Measurements on La2Al2O6 (R-3c) find a formation enthalpy of -3588 kJ/mol (298 K). LAK predicts that LaAlO3 (Imma) (remark: doubtful: it includes the strain energy of another functional's geometry) has an energy of formation of -3.66 eV/atom.

PBE predicts that the Zr-Ta compound ZrTa (Cmmm) (remark: doubtful: it includes the strain energy of another functional's geometry) has an energy of formation of 0.19 eV/atom.

vdW-DF2 predicts that lanthanum bismuth lutetium oxide (LaBiLu$_2$O$_6$) (P$\bar{3}$m1) (remark: doubtful: it includes the strain energy of another functional's geometry) has an energy of formation of -3.20 eV/atom.

LDA gives CoPtGeSi (P4mm) an energy of formation of -0.35 eV/atom.

Experimentally, Si2Ni (Fm-3m) has a formation enthalpy of -94.2 kJ/mol (298 K). r2SCAN gives fluorite-type Si$_2$Ni an energy of formation of -0.34 eV/atom.

AM05 gives RbCaBr2I (Pmma) an energy of formation of -2.09 eV/atom.

PBE gives hafnium cobalt boride (HfCo$_3$B$_2$) (R$\bar{3}$m) an energy of formation of -0.60 eV/atom.

MACE-MPA-0 (machine-learned potential) gives the Fe-Ni-Co-Ga compound Fe$_3$Ni$_2$Co$_3$Ga$_2$ (P4mm) an energy of formation of -0.16 eV/atom.